First-principles data

RbMnFeCl5 [No. 15] by r2SCAN+U+rVV10 => Fe–Cl nearest-neighbor distance 2.32 Å, Mn–Cl nearest-neighbor distance 2.43 Å, Rb–Cl nearest-neighbor distance 3.18 Å